{"formula": "gas-phase dissociation GaMeEt⁺ → GaEt⁺ + CH3", "xc": "ωB97M-V//ωB97X-D3(BJ)", "remark": "not checked against measurements", "dissociation energy at 0 K [eV]": 2.99}
{"formula": "gas-phase dissociation Hf(NMe2)2(NEtMe)⁺ → Hf(NMe2)2 + NEtMe⁺ (rearranged)", "xc": "ωB97M-V//ωB97X-D3(BJ)", "remark": "not checked against measurements", "dissociation energy at 0 K [eV]": 3.61}
{"formula": "gas-phase dissociation Se(vinyl)Cl⁻ → SeCl + C2H3⁻", "xc": "ωB97M-V//ωB97X-D3(BJ)", "remark": "not checked against measurements", "dissociation energy at 0 K [eV]": 3.95}
{"formula": "gas-phase dissociation ZnMe(OiPr)⁻ → Zn(OiPr) + CH3⁻", "xc": "ωB97M-V//ωB97X-D3(BJ)", "remark": "not checked against measurements; the ion is at best metastable", "dissociation energy at 0 K [eV]": 2.99}
{"formula": "the gas-phase dissociation TaMeCl4⁺ → TaMeCl3⁺ + Cl", "xc": "ωB97M-V//ωB97X-D3(BJ)", "remark": "not checked against measurements", "dissociation energy at 0 K [eV]": 1.52}
{"formula": "the gas-phase dissociation Ru(CO)4(PH3)⁻ → Ru(CO)4⁻ + PH3", "xc": "ωB97M-V//ωB97X-D3(BJ)", "remark": "not checked against measurements; the ion is at best metastable", "dissociation energy at 0 K [eV]": -0.20}
{"formula": "the gas-phase dissociation O3⁺ (much stretched) → O2 + O⁺", "case": "parent molecule: ozone", "xc": "ωB97M-V//ωB97X-D3(BJ)", "remark": "not checked against measurements; the double hybrid and the other functionals disagree; spin-contaminated; DFT may falsely share the charge between the ion's pieces", "dissociation energy at 0 K [eV]": 2.28}
{"formula": "SbCl₂⁻ formation by gas-phase elimination of atomic H from SbHCl₂⁻", "xc": "ωB97M-V//ωB97X-D3(BJ)", "remark": "not checked against measurements; a ground state's spin is unsure", "dissociation energy at 0 K [eV]": 2.51}
{"formula": "gas-phase dissociation MoO2Cl2(SMe2)⁻ → MoO2Cl2⁻ + Me2S", "xc": "ωB97M-V//ωB97X-D3(BJ)", "remark": "not checked against measurements", "dissociation energy at 0 K [eV]": 0.22}
{"formula": "SiI⁻ formation by gas-phase elimination of atomic H from SiHI⁻", "xc": "ωB97M-V//ωB97X-D3(BJ)", "remark": "not checked against measurements", "dissociation energy at 0 K [eV]": 3.08}
{"formula": "gas-phase dissociation Mo(NtBu)2Cl⁻ → Mo(NtBu)2⁻ + Cl", "xc": "ωB97M-V//ωB97X-D3(BJ)", "remark": "not checked against measurements", "dissociation energy at 0 K [eV]": 5.11}
{"formula": "unimolecular decomposition WH₂F₄⁻ → F⁻ + WH₂F₃ in vacuum", "xc": "ωB97M-V//ωB97X-D3(BJ)", "remark": "not checked against measurements", "dissociation energy at 0 K [eV]": 4.09}
{"formula": "SOCl⁻ formation by gas-phase elimination of atomic O from SO₂Cl⁻", "xc": "ωB97M-V//ωB97X-D3(BJ)", "remark": "not checked against measurements; a ground state's spin is unsure", "dissociation energy at 0 K [eV]": 5.93}
{"formula": "gas-phase dissociation Mo(NtBu)H2⁻ → MoH2 + NtBu⁻", "xc": "ωB97M-V//ωB97X-D3(BJ)", "remark": "not checked against measurements", "dissociation energy at 0 K [eV]": 5.19}
{"formula": "gas-phase dissociation SeMe(SiH3)⁻ (in loosely held pieces) → Se(SiH3) + CH3⁻", "xc": "ωB97M-V//ωB97X-D3(BJ)", "remark": "not checked against measurements", "dissociation energy at 0 K [eV]": 2.59}
{"formula": "breakup of free TiF₃(NH₃)⁺ into the NH₃⁺ fragment ion and its neutral partner TiF₃", "xc": "ωB97M-V//ωB97X-D3(BJ)", "remark": "not checked against measurements", "dissociation energy at 0 K [eV]": 3.83}